{"formula": "MgO", "case": "vanadium-on-Mg substitution, charge +1, spin 1, about D4h symmetry, nucleus: Mg with 6 O at 2.08 to 2.13 Å, 3.0 Å from the atom with the most spin, mean of 8 alike", "xc": "HSE06", "remark": "the isotropic part lacks core polarization", "isotropic ²⁵Mg hyperfine coupling a [MHz]": -0.42, "axial ²⁵Mg hyperfine coupling b (A∥ = a + 2b) [MHz]": -0.17}